## CrRhIr (space group I4mm)
DFT-r2SCAN results
calculated band gap E_g: 0.00 eV